Relaxed structures from a DFT study of interstitial O near the interface of amorphous HfO2 on amorphous SiO2

They can include metastable forms and reference structures, such as a clean host or a free molecule. Learned potentials proposed many of the starting structures, and made any amorphous part.

A periodic cell (Hf40O151Si35, charge -1, net moment 1 μB), relaxed in HSE06:
226
Lattice="11 0 0 0 11 0 0 0 24.3671" pbc="T T T"
O 7.054 3.656 0.11
Hf 8.033 7.385 0.123
Si 8.005 2.323 0.192
Hf 3.274 10.757 0.257
O 0.816 8.664 0.524
O 1.183 3.287 0.553
O 7.036 1.202 0.908
Hf 4.333 7.606 0.911
O 9.342 2.777 1.019
Hf 10.579 4.646 1.115
O 8.718 5.737 1.244
O 6.255 8.062 1.228
O 1.54 0.275 1.33
Hf 10.788 10.271 1.277
O 9.025 8.706 1.446
Hf 7.332 10.113 1.533
O 3.496 9.32 1.838
O 3.951 0.887 1.859
O 9.122 0.203 2.005
Hf 2.238 2.173 2.086
O 0.535 5.976 2.277
O 4.162 3.338 2.397
O 3.342 6.732 2.417
Hf 5.659 1.952 2.603
O 7.413 2.937 2.862
Hf 7.768 4.934 2.904
O 5.87 10.855 2.891
O 0.277 1.778 3.046
O 0.198 9.165 2.999
Hf 9.304 1.952 3.139
O 9.767 4.182 3.142
Hf 1.617 7.671 3.244
O 1.793 3.758 3.337
O 5.835 5.479 3.271
O 7.667 9.354 3.399
Hf 3.702 10.515 3.498
Hf 3.81 5.021 3.551
Hf 9.375 8.349 3.582
O 8.189 6.697 3.862
O 2.598 1.141 3.959
Hf 0.289 5.113 4.276
O 2.773 8.848 4.386
O 8.312 0.696 4.467
O 10.938 7.178 4.515
O 5.45 1.785 4.566
O 2.153 6.083 4.571
Hf 6.712 10.32 4.895
Hf 1.138 2.146 5.011
O 7.427 4.492 5.113
O 9.919 2.522 5.244
Hf 6.552 6.427 5.215
O 4.718 10.302 5.152
O 3.834 4.015 5.304
O 6.181 8.377 5.335
O 4.536 6.406 5.444
O 9.289 8.94 5.529
O 0.24 0.369 5.586
O 1.183 4.024 5.756
O 9.977 5.364 5.848
Hf 4.189 8.448 6.088
Hf 4.483 2.33 6.217
Hf 9.217 0.627 6.289
Hf 8.768 3.831 6.382
O 2.477 1.832 6.61
Hf 2.667 5.3 6.551
Hf 9.905 7.307 6.555
O 7.818 6.721 6.797
O 7.383 10.832 6.758
O 2.936 9.899 6.909
Hf 1.021 10.259 7.014
O 0.604 8.314 7.192
O 4.952 0.757 7.404
O 8.379 2.064 7.39
O 3.088 7.137 7.383
O 5.863 3.095 7.525
O 1.003 5.701 7.777
O 10.158 10.643 7.85
O 5.038 8.888 7.86
O 3.296 3.913 8.008
O 0.12 2.969 8.086
O 8.855 4.654 8.184
Hf 6.717 1.133 8.375
O 5.501 6.007 8.403
O 1.648 0.306 8.63
Hf 1.924 2.36 8.63
O 9.616 7.251 8.65
Hf 3.795 10.614 8.663
Hf 7.644 6.301 8.813
Hf 1.675 7.431 8.857
Hf 10.673 4.621 9.114
Hf 5.11 4.13 9.155
Hf 4.763 7.689 9.442
O 3.074 8.9 9.491
O 8.199 0.133 9.585
O 5.702 10.748 9.598
O 3.58 1.565 9.679
O 6.859 7.919 9.705
Hf 10.179 10.532 9.843
O 0.454 8.853 9.898
O 6.837 4.848 10.046
O 6.182 2.46 10.069
O 3.215 6.404 10.081
O 0.703 6.111 10.188
O 9.102 6.13 10.344
O 1.225 3.574 10.353
O 9.532 3.613 10.656
Hf 7.113 9.73 10.658
O 0.025 0.933 10.896
O 3.997 3.976 10.943
Hf 10.395 7.538 10.988
O 9.145 9.161 10.964
O 5.114 8.706 11.315
Hf 7.612 3.57 11.373
Hf 4.377 1.967 11.484
Hf 2.324 5.253 11.51
Hf 10.86 2.628 11.81
O 4.214 0.08 12.006
O 1.016 7.058 12.316
O 7.237 10.811 12.288
O 8.765 2.035 12.423
O 2.591 2.136 12.517
O 7.815 5.196 12.503
Si 4.349 9.565 12.463
O 6.295 2.295 12.623
O 0.724 4.369 12.813
Si 7.485 1.199 13.02
O 7.287 7.827 13.026
O 2.933 8.957 12.976
O 3.414 5.837 13.137
O 9.711 7.116 13.064
Si 8.178 6.506 13.33
Si 0.283 7.088 13.746
Si 1.849 1.531 13.821
O 5.318 9.568 13.771
O 1.465 10.96 13.759
O 0.392 2.289 13.869
Si 6.344 8.437 14.226
Si 1.976 9.491 14.168
O 9.534 3.971 14.449
Si 0.188 4.187 14.417
O 0.697 8.507 14.407
Si 4.295 5.96 14.465
O 7.607 0.865 14.593
O 5.434 7.136 14.579
O 5.02 4.508 14.699
O 0.336 5.858 14.732
O 8.055 6.116 14.887
O 2.789 1.805 15.087
O 7.391 9.211 15.238
Si 8.493 4.664 15.478
O 2.833 9.571 15.525
Si 7.866 10.72 15.692
O 3.446 6.227 15.847
O 0.767 3.783 15.893
O 7.189 3.79 15.902
Si 5.572 3.826 16.063
O 9.408 10.87 16.201
O 4.963 2.347 16.341
Si 3.423 1.889 16.561
O 9.351 4.983 16.782
O 7.055 0.107 17.023
O 0.42 1.385 16.957
Si 3.35 9.922 16.995
Si 0.953 2.913 17.22
O 4.928 9.7 17.155
O 3.211 0.489 17.316
O 4.994 4.692 17.319
Si 4.135 6.071 17.305
Si 10.081 0.634 17.467
O 2.558 2.919 17.463
O 5.244 7.196 17.625
O 2.56 8.983 18.026
Si 6.183 10.204 18.007
O 9.204 1.808 18.212
Si 8.996 5.597 18.209
O 7.618 6.383 18.185
O 3.018 6.344 18.447
O 6.964 8.885 18.533
O 0.214 3.401 18.593
O 10.189 6.591 18.594
O 10.397 10.537 18.613
Si 6.46 7.358 18.657
Si 2.663 7.796 19.11
Si 9.743 3.01 19.179
O 8.806 4.318 19.163
O 5.906 0.119 19.308
O 1.241 7.672 19.799
Si 10.71 7.262 19.95
Si 9.878 10.196 20.107
O 6.026 6.998 20.177
O 3.76 8.265 20.218
O 9.876 8.6 20.3
O 8.374 10.724 20.317
Si 6.928 0.403 20.525
O 7.122 1.987 20.729
O 9.655 2.605 20.757
O 10.498 6.167 21.12
Si 4.807 7.447 21.15
O 10.885 10.904 21.156
Si 8.275 2.696 21.619
O 3.974 6.185 21.708
O 6.256 10.813 21.849
O 7.783 4.186 21.999
O 5.441 8.376 22.327
Si 0.417 0.319 22.612
O 0.98 1.853 22.598
O 1.05 7.518 22.576
O 5.216 4.157 22.726
Si 10.687 6.589 22.672
O 2.606 4.082 22.787
Si 3.899 5.087 22.908
O 1.72 10.272 22.945
O 8.426 1.915 23.039
Si 6.109 9.711 22.986
Si 6.713 4.575 23.162
O 9.456 7.472 23.164
Si 1.946 2.793 23.523
O 6.827 6.117 23.524
Si 1.615 8.664 23.515
O 10.846 5.339 23.666
O 3.191 8.593 23.843
O 7.482 9.389 23.791
O 10.412 10.977 23.791
O 3.054 1.791 24.135
O 5.182 10.332 24.156
O 3.963 5.904 24.288

A periodic cell (Hf40O151Si35, charge -2), relaxed in HSE06:
226
Lattice="11 0 0 0 11 0 0 0 24.3671" pbc="T T T"
O 7.033 3.663 0.059
Si 7.982 2.335 0.169
Hf 8.034 7.391 0.176
Hf 3.344 10.802 0.2
O 1.209 3.268 0.557
O 0.846 8.765 0.709
O 7.005 1.231 0.883
Hf 4.327 7.622 0.895
O 9.305 2.782 1.029
Hf 10.564 4.604 1.143
O 6.242 8.068 1.222
O 1.674 0.289 1.315
O 8.71 5.736 1.311
O 8.971 8.68 1.52
Hf 7.289 10.111 1.54
Hf 10.838 10.488 1.504
O 3.966 0.963 1.839
O 3.619 9.375 1.794
O 8.992 0.19 2.036
Hf 2.202 2.154 2.11
O 0.553 5.908 2.29
O 3.331 6.767 2.408
O 4.063 3.412 2.494
Hf 5.607 2 2.639
O 0.129 1.407 2.87
O 7.36 2.984 2.87
O 5.854 10.905 2.9
Hf 7.793 4.961 2.985
O 0.147 9.208 3.101
Hf 9.233 1.936 3.154
O 9.736 4.152 3.177
Hf 1.529 7.641 3.223
O 5.879 5.553 3.312
O 1.418 3.511 3.401
O 7.588 9.332 3.434
Hf 3.679 10.515 3.458
Hf 3.933 5.159 3.614
Hf 9.328 8.371 3.636
O 2.529 1.11 3.939
O 8.195 6.696 4.007
Hf 0.266 5.058 4.332
O 2.748 8.821 4.314
O 8.247 0.701 4.483
O 2.142 6.037 4.548
O 10.893 7.136 4.494
O 5.393 1.797 4.589
Hf 6.65 10.324 4.906
Hf 1.117 2.107 5.056
O 4.664 10.274 5.121
O 9.927 2.498 5.219
O 7.431 4.485 5.201
O 3.792 3.991 5.267
O 4.547 6.367 5.438
Hf 6.602 6.438 5.374
O 6.153 8.366 5.384
O 0.213 0.315 5.593
O 9.283 8.953 5.587
O 1.187 4.007 5.806
O 9.984 5.337 5.949
Hf 4.136 8.432 6.061
Hf 9.192 0.545 6.279
Hf 4.454 2.357 6.269
Hf 8.767 3.778 6.462
O 2.445 1.808 6.611
Hf 2.675 5.257 6.565
Hf 9.863 7.276 6.636
O 7.346 10.793 6.762
O 2.896 9.879 6.872
O 7.833 6.752 6.952
Hf 0.978 10.184 7.013
O 0.597 8.228 7.183
O 4.924 0.742 7.387
O 8.4 1.992 7.39
O 3.078 7.117 7.37
O 5.902 3.071 7.521
O 1.086 5.614 7.842
O 4.993 8.896 7.818
O 10.111 10.556 7.833
O 3.344 3.826 7.961
O 0.104 2.914 8.058
O 8.809 4.563 8.278
Hf 6.703 1.098 8.38
O 5.528 5.987 8.414
O 1.603 0.261 8.607
Hf 3.778 10.583 8.642
Hf 1.902 2.303 8.671
O 9.724 6.949 8.751
Hf 1.655 7.389 8.886
Hf 7.727 6.291 9.038
Hf 10.706 4.572 9.08
Hf 5.131 4.118 9.156
Hf 4.756 7.677 9.388
O 3.048 8.871 9.46
O 8.186 0.146 9.578
O 6.835 7.982 9.574
O 5.689 10.725 9.584
O 3.547 1.49 9.679
O 0.424 8.837 9.83
Hf 10.19 10.55 9.823
O 6.157 2.428 10.059
O 6.829 4.816 10.081
O 3.19 6.382 10.054
O 0.645 6.042 10.241
O 1.235 3.551 10.336
O 9.547 3.797 10.748
Hf 7.127 9.698 10.658
O 0.026 1.021 10.787
O 4.006 3.949 10.894
O 9.163 9.21 10.915
Hf 10.339 7.505 10.958
O 8.598 6.498 11.081
O 5.112 8.684 11.253
Hf 7.597 3.515 11.398
Hf 4.413 1.918 11.468
Hf 2.326 5.239 11.503
Hf 10.829 2.63 11.85
O 4.228 0.035 12.014
O 1.05 7.092 12.283
O 7.265 10.771 12.284
O 8.78 1.994 12.381
O 2.694 2.191 12.507
Si 4.412 9.517 12.458
O 6.302 2.205 12.632
O 7.52 4.975 12.652
Si 8.177 6.495 12.81
O 7.247 7.87 12.764
O 0.772 4.357 12.894
Si 7.52 1.148 13.016
O 9.759 7.264 13.024
O 3.052 8.83 13.018
O 3.429 5.869 13.073
O 1.697 10.91 13.603
Si 1.896 1.498 13.732
O 0.376 2.031 13.706
Si 0.279 7.226 13.687
O 5.41 9.523 13.741
Si 6.46 8.364 14.111
Si 2.089 9.47 14.145
O 9.557 4.108 14.36
Si 0.162 4.448 14.433
Si 4.317 5.99 14.393
O 0.74 8.605 14.38
O 8.099 6.295 14.527
O 5.516 7.091 14.494
O 7.733 0.817 14.579
O 4.919 4.492 14.639
O 0.374 6.04 14.748
O 2.765 1.808 15.052
O 7.501 9.137 15.142
Si 8.43 4.905 15.252
O 2.872 9.591 15.543
Si 7.934 10.632 15.652
O 0.726 3.789 15.796
O 7.175 3.976 15.767
O 3.486 6.328 15.781
Si 5.568 3.886 15.985
O 4.981 2.396 16.295
O 9.451 10.761 16.252
Si 3.435 1.935 16.498
O 9.265 5.273 16.586
O 7.06 0.034 16.94
O 0.425 1.385 16.897
Si 3.341 9.977 17.013
Si 0.942 2.922 17.127
Si 4.162 6.144 17.24
O 4.901 9.709 17.221
O 3.238 0.554 17.298
O 4.986 4.745 17.25
O 2.543 2.972 17.375
Si 10.125 0.601 17.462
O 5.303 7.223 17.598
Si 6.183 10.235 18.001
Si 9.006 5.656 18.102
O 2.508 9.076 18.054
O 9.207 1.766 18.17
O 7.679 6.497 18.272
O 3.037 6.435 18.376
O 0.185 3.42 18.487
O 10.258 6.526 18.608
O 6.932 8.94 18.616
Si 6.46 7.402 18.69
O 10.512 10.59 18.672
O 8.761 4.296 18.93
Si 9.717 3.02 19.077
Si 2.66 7.853 19.094
O 5.943 0.226 19.252
O 1.267 7.664 19.832
Si 10.732 7.248 19.956
Si 9.905 10.203 20.124
O 5.987 6.994 20.186
O 3.765 8.316 20.198
O 9.889 8.598 20.258
O 8.401 10.754 20.25
Si 6.959 0.428 20.489
O 7.131 2.005 20.742
O 9.637 2.696 20.678
Si 4.775 7.473 21.148
O 10.53 6.189 21.162
O 10.807 10.88 21.282
Si 8.289 2.747 21.594
O 3.911 6.226 21.696
O 6.301 10.764 21.785
O 7.771 4.231 21.963
O 5.421 8.378 22.337
O 0.933 1.871 22.62
Si 0.373 0.336 22.716
O 5.201 4.21 22.677
Si 10.669 6.6 22.722
O 1.006 7.557 22.723
O 2.58 4.105 22.769
Si 3.871 5.115 22.888
O 8.469 1.969 23.015
Si 6.149 9.701 22.96
O 1.679 10.295 23.018
Si 6.7 4.608 23.135
O 9.423 7.47 23.183
Si 1.954 2.796 23.504
O 6.821 6.135 23.546
O 10.805 5.331 23.703
Si 1.569 8.713 23.655
O 7.504 9.374 23.784
O 3.172 8.629 23.86
O 10.428 0.047 23.957
O 3.104 1.789 24.01
O 5.244 10.368 24.119
O 3.94 5.916 24.274

A periodic cell (Hf40O151Si35, charge +1, net moment 1 μB), relaxed in HSE06:
226
Lattice="11 0 0 0 11 0 0 0 24.3671" pbc="T T T"
O 7.005 3.686 0.059
Hf 8.029 7.37 0.111
Si 7.98 2.386 0.163
Hf 3.28 10.769 0.216
O 1.167 3.275 0.54
O 0.773 8.696 0.477
O 7.031 1.267 0.927
Hf 4.334 7.618 0.875
O 9.298 2.829 1.044
Hf 10.598 4.654 1.114
O 6.248 8.039 1.21
Hf 10.794 10.318 1.25
O 1.586 0.261 1.274
O 8.724 5.825 1.424
O 9.038 8.72 1.386
Hf 7.276 10.105 1.471
O 9.066 0.163 1.948
O 3.957 0.906 1.853
O 3.412 9.285 1.862
Hf 2.204 2.122 2.046
O 0.644 5.916 2.275
O 4.198 3.393 2.481
O 3.453 6.724 2.459
Hf 5.659 1.967 2.643
O 7.389 3.016 2.938
O 0.221 9.131 2.941
O 5.824 10.813 2.891
O 0.219 1.567 2.954
Hf 9.271 1.909 3.064
Hf 7.901 4.964 3.12
O 9.829 4.158 3.195
Hf 1.656 7.652 3.196
O 7.58 9.208 3.302
O 1.626 3.563 3.389
Hf 9.362 8.323 3.41
O 5.978 5.524 3.546
Hf 3.706 10.488 3.472
Hf 3.994 5.076 3.63
O 2.565 1.06 3.917
O 8.33 6.693 4.235
O 8.215 0.627 4.341
Hf 0.399 5.035 4.293
O 10.932 7.139 4.416
O 2.751 8.797 4.457
O 5.401 1.701 4.597
O 2.216 6.021 4.58
Hf 6.666 10.185 4.809
Hf 1.13 2.043 4.959
O 10.002 2.367 5.161
O 4.671 10.23 5.189
O 3.906 3.913 5.312
O 9.318 9.089 5.321
O 7.628 4.455 5.364
O 6.152 8.254 5.38
Hf 6.595 6.311 5.518
O 0.308 0.22 5.644
O 4.541 6.316 5.565
O 1.281 3.927 5.802
O 10.175 5.322 5.982
Hf 9.231 0.39 6.06
Hf 4.127 8.409 6.081
Hf 9.849 7.321 6.232
Hf 4.47 2.203 6.279
Hf 9.049 3.667 6.504
O 2.453 1.685 6.601
Hf 2.768 5.187 6.554
O 7.334 10.677 6.666
O 8.024 6.756 7.03
O 0.473 8.088 7.143
O 8.41 1.863 7.152
Hf 0.882 10.13 7.164
O 2.823 9.754 7.312
O 3.134 7.071 7.394
O 4.905 0.596 7.523
O 5.959 2.876 7.552
O 9.875 10.358 7.74
O 5.129 8.8 7.838
O 3.458 3.74 7.939
O 0.069 3.045 8.033
O 1.27 5.536 8.029
Hf 6.812 0.952 8.2
O 5.778 5.768 8.264
O 8.863 4.301 8.412
Hf 1.868 2.271 8.489
O 0.995 0.438 8.685
Hf 1.665 7.439 8.782
Hf 4.027 10.409 8.938
Hf 7.815 6.023 8.958
Hf 5.205 3.898 9.17
Hf 10.847 4.625 9.233
Hf 4.999 7.483 9.246
O 9.82 6.512 9.253
O 3.394 1.362 9.51
O 8.453 1.062 9.64
O 3.218 8.513 9.608
O 0.439 8.922 9.64
O 6.101 10.463 9.55
O 3.554 5.861 9.692
Hf 10.164 10.757 9.718
O 6.985 7.655 9.759
O 5.991 2.186 10.051
O 6.951 4.558 10.16
O 1.35 3.522 10.351
O 1.09 6.226 10.532
Hf 7.996 2.838 10.602
O 9.108 9.283 10.692
O 9.82 3.689 10.877
O 3.977 6.24 10.886
Hf 10.402 7.643 10.92
O 3.969 3.767 10.96
Hf 7.086 9.406 10.977
O 10.863 0.884 11.132
O 5.167 8.5 11.235
O 3.869 10.686 11.273
Hf 4.163 1.766 11.418
Hf 2.381 4.98 11.707
O 8.899 6.639 11.848
Hf 0.203 2.583 11.92
Si 4.186 9.392 12.189
O 7.29 10.912 12.174
O 2.358 2.035 12.4
O 7.903 2.408 12.473
O 0.383 7.69 12.597
O 5.437 1.649 12.894
O 2.923 8.716 12.944
O 7.209 8.205 12.96
Si 6.98 1.205 13.075
O 0.888 4.362 13.059
O 3.26 5.791 13.295
Si 8.334 7.038 13.285
O 5.178 9.771 13.442
O 0.296 1.903 13.805
Si 1.828 1.447 13.869
O 1.975 10.87 13.882
O 7.646 5.834 14.101
Si 6.119 8.662 14.14
Si 0.028 7.568 14.151
O 9.42 7.764 14.248
Si 2.268 9.364 14.303
O 5.283 7.312 14.379
O 9.595 4.194 14.455
Si 4.262 6.036 14.525
O 7.391 0.904 14.599
Si 0.18 4.58 14.568
O 5.046 4.628 14.727
O 0.395 6.153 14.815
O 0.914 8.701 14.863
O 2.78 2.099 14.964
Si 8.307 4.846 15.211
O 7.036 9.354 15.279
O 3.315 9.311 15.524
Si 7.653 10.816 15.741
O 7.202 3.824 15.815
O 0.713 3.856 15.899
O 3.548 6.334 15.955
Si 5.591 3.873 16.057
O 9.211 10.877 16.207
O 4.967 2.396 16.282
Si 3.427 1.943 16.435
O 8.867 5.734 16.435
O 0.334 1.378 16.84
O 3.195 0.462 16.989
Si 3.389 9.878 17.028
O 6.841 0.223 17.064
Si 0.929 2.875 17.167
Si 10.019 0.604 17.419
O 2.527 2.86 17.416
O 5.045 4.694 17.355
Si 4.338 6.16 17.362
O 5.611 7.145 17.506
O 4.841 9.637 17.617
Si 8.982 5.747 18.037
O 2.404 9.065 18.008
O 9.168 1.742 18.219
Si 6.176 10.286 18.173
O 0.218 3.35 18.54
O 3.297 6.549 18.528
O 10.356 6.464 18.47
O 8.788 4.262 18.606
O 7.086 9.017 18.583
O 10.373 10.512 18.558
O 7.84 6.571 18.753
Si 6.569 7.496 18.755
Si 9.706 3.034 19.042
Si 2.655 7.921 19.132
O 5.927 0.184 19.473
O 1.26 7.581 19.785
Si 10.721 7.195 19.86
Si 9.884 10.161 20.064
O 5.863 7.201 20.172
O 9.894 8.554 20.185
O 3.619 8.487 20.321
O 8.41 10.73 20.401
Si 6.99 0.456 20.643
O 9.613 2.852 20.657
O 7.161 2.043 20.769
O 10.474 6.146 21.078
O 10.904 10.875 21.113
Si 4.676 7.6 21.175
Si 8.295 2.827 21.6
O 3.881 6.305 21.722
O 7.745 4.295 21.97
O 6.307 10.921 21.994
O 5.377 8.464 22.373
Si 0.422 0.332 22.562
O 0.981 1.87 22.553
Si 10.655 6.593 22.623
O 1.023 7.52 22.56
O 5.162 4.239 22.664
O 2.565 4.121 22.776
Si 3.84 5.155 22.874
O 1.725 10.293 22.913
O 8.499 2.043 23.023
Si 6.116 9.741 23.036
Si 6.655 4.624 23.129
O 9.411 7.457 23.115
Si 1.936 2.808 23.487
Si 1.589 8.685 23.479
O 6.773 6.149 23.558
O 10.787 5.366 23.678
O 10.43 0.023 23.768
O 3.168 8.636 23.839
O 7.5 9.373 23.796
O 3.049 1.804 24.11
O 3.909 5.931 24.283
O 5.247 10.304 24.298

A periodic cell (Hf40O151Si35, charge +2), relaxed in HSE06:
226
Lattice="11 0 0 0 11 0 0 0 24.3671" pbc="T T T"
O 6.976 3.679 0.05
Si 7.939 2.368 0.136
Hf 7.98 7.379 0.065
Hf 3.239 10.758 0.228
O 0.721 8.679 0.476
O 1.133 3.27 0.61
O 6.991 1.254 0.914
Hf 4.275 7.587 0.912
O 9.258 2.812 1.026
Hf 10.512 4.641 1.068
O 6.186 8.035 1.215
Hf 10.748 10.298 1.243
O 1.536 0.25 1.284
O 8.677 5.798 1.367
O 8.981 8.698 1.39
Hf 7.224 10.096 1.465
O 3.888 0.885 1.895
O 3.362 9.259 1.894
O 9.018 0.141 1.953
Hf 2.132 2.081 2.103
O 0.578 5.835 2.329
O 4.08 3.367 2.518
O 3.353 6.694 2.509
Hf 5.592 1.958 2.639
O 7.326 2.994 2.918
O 0.182 9.108 2.947
O 5.78 10.821 2.904
O 0.169 1.525 2.968
Hf 7.811 4.952 3.037
Hf 9.22 1.889 3.052
O 9.739 4.13 3.173
Hf 1.608 7.659 3.267
O 7.535 9.225 3.315
Hf 9.3 8.315 3.407
O 5.902 5.516 3.51
Hf 3.677 10.451 3.491
O 1.556 3.472 3.656
Hf 3.941 5.057 3.654
O 2.477 0.965 3.931
O 8.254 6.67 4.144
Hf 0.292 4.998 4.248
O 8.192 0.626 4.365
O 10.891 7.128 4.42
O 2.739 8.753 4.507
O 5.366 1.725 4.6
O 2.13 5.907 4.693
Hf 6.634 10.219 4.819
Hf 1.079 1.889 5.026
O 9.977 2.364 5.144
O 4.637 10.257 5.227
O 3.836 3.918 5.349
O 7.529 4.453 5.314
O 9.266 9.053 5.339
O 6.138 8.285 5.412
Hf 6.588 6.334 5.486
O 4.524 6.336 5.564
O 0.262 0.124 5.71
O 10.125 5.3 5.911
Hf 9.192 0.353 6.099
O 1.131 3.775 6.176
Hf 9.882 7.337 6.248
Hf 4.158 8.453 6.15
Hf 4.485 2.221 6.316
Hf 8.952 3.671 6.418
O 2.486 1.632 6.597
Hf 2.853 5.274 6.605
O 7.291 10.724 6.678
O 8.041 6.745 6.98
O 0.497 8.097 7.142
O 8.457 1.874 7.19
O 0.353 3.325 7.319
Hf 0.828 10.127 7.321
O 3.192 7.106 7.426
O 2.778 9.769 7.442
O 4.912 0.623 7.57
O 5.976 2.919 7.59
O 9.793 10.326 7.793
O 3.49 3.714 7.924
O 5.13 8.8 7.918
O 1.284 5.611 7.955
Hf 6.807 1.015 8.24
O 5.829 5.784 8.224
O 9.02 4.335 8.328
Hf 2.016 2.248 8.536
O 0.778 0.67 8.67
Hf 1.741 7.493 8.814
Hf 7.831 6.047 8.916
Hf 4.123 10.351 8.999
Hf 5.182 3.996 9.232
Hf 10.887 4.774 9.163
O 9.847 6.579 9.209
Hf 4.993 7.41 9.358
O 3.382 1.29 9.528
O 3.619 5.739 9.63
O 0.492 9.014 9.579
O 6.183 10.499 9.573
O 8.459 1.153 9.669
O 3.251 8.508 9.686
O 7.022 7.642 9.769
Hf 10.092 10.856 9.772
O 5.977 2.235 10.097
O 1.297 3.473 10.093
O 7.013 4.583 10.124
O 1.076 6.246 10.456
Hf 8.005 2.884 10.677
O 9.136 9.312 10.708
O 9.857 3.726 10.797
O 4.153 6.217 10.905
Hf 10.44 7.706 10.906
O 3.929 3.701 10.987
Hf 7.119 9.406 11.014
O 10.807 0.905 11.225
O 5.223 8.513 11.254
O 3.947 10.679 11.29
Hf 4.22 1.746 11.464
Hf 2.563 5.125 11.661
O 8.964 6.667 11.81
Hf 0.273 2.648 11.861
Si 4.243 9.39 12.226
O 7.338 10.949 12.17
O 2.359 1.966 12.354
O 7.899 2.456 12.537
O 0.437 7.726 12.565
O 5.463 1.64 12.95
O 0.983 4.399 12.959
O 7.265 8.207 12.961
O 2.959 8.755 12.958
Si 7.015 1.21 13.12
O 3.316 5.875 13.297
Si 8.388 7.028 13.259
O 5.254 9.769 13.459
Si 1.8 1.428 13.836
O 0.318 2.039 13.774
O 1.77 10.843 13.82
O 7.69 5.814 14.043
Si 0.083 7.537 14.125
O 9.477 7.737 14.223
Si 6.196 8.665 14.167
Si 2.243 9.396 14.292
O 9.644 4.195 14.379
O 5.354 7.328 14.426
Si 0.243 4.539 14.485
Si 4.315 6.066 14.542
O 7.439 0.886 14.63
O 5.069 4.639 14.703
O 0.455 6.113 14.742
O 2.817 1.966 14.936
O 0.963 8.634 14.887
Si 8.357 4.828 15.159
O 7.131 9.342 15.292
O 3.316 9.46 15.479
O 0.75 3.846 15.845
O 7.237 3.816 15.759
Si 7.748 10.801 15.765
Si 5.627 3.867 16.021
O 3.575 6.347 15.957
O 5 2.388 16.229
O 9.316 10.876 16.18
Si 3.463 1.93 16.422
O 8.906 5.718 16.388
O 0.405 1.383 16.835
Si 3.438 9.913 17.017
O 6.987 0.184 17.123
O 3.237 0.497 17.099
Si 0.974 2.897 17.136
O 2.577 2.913 17.349
O 5.085 4.684 17.325
Si 10.091 0.609 17.412
Si 4.331 6.125 17.378
O 4.929 9.656 17.485
O 5.557 7.148 17.59
Si 9 5.748 17.993
O 2.491 9.027 17.968
O 9.23 1.748 18.197
Si 6.216 10.263 18.177
O 10.355 6.499 18.437
O 0.262 3.37 18.514
O 3.248 6.466 18.526
O 8.829 4.265 18.569
O 10.414 10.519 18.565
O 7.833 6.54 18.704
O 7.059 8.98 18.676
Si 6.56 7.452 18.811
Si 9.749 3.046 19.018
Si 2.67 7.882 19.1
O 5.909 0.174 19.459
Si 10.722 7.219 19.832
O 1.258 7.625 19.761
Si 9.885 10.174 20.058
O 5.897 7.107 20.245
O 9.886 8.567 20.184
O 3.662 8.432 20.275
O 8.409 10.75 20.378
Si 6.979 0.459 20.622
O 9.613 2.867 20.637
O 7.15 2.048 20.741
O 10.475 6.157 21.044
O 10.892 10.885 21.127
Si 4.678 7.562 21.186
Si 8.286 2.83 21.568
O 3.846 6.305 21.771
O 7.723 4.291 21.959
O 6.305 10.928 21.984
O 5.338 8.476 22.373
Si 0.392 0.332 22.579
O 0.942 1.873 22.61
Si 10.639 6.585 22.592
O 1.004 7.516 22.556
O 5.127 4.222 22.667
O 2.528 4.116 22.831
Si 3.812 5.14 22.904
O 1.699 10.291 22.941
O 8.474 2.042 23
Si 6.073 9.757 23.024
Si 6.626 4.612 23.11
O 9.387 7.433 23.104
Si 1.903 2.805 23.541
O 6.732 6.14 23.542
Si 1.557 8.674 23.488
O 10.772 5.352 23.65
O 10.389 0.009 23.776
O 7.452 9.372 23.799
O 3.133 8.619 23.873
O 3.013 1.798 24.161
O 3.893 5.897 24.329
O 5.206 10.329 24.29
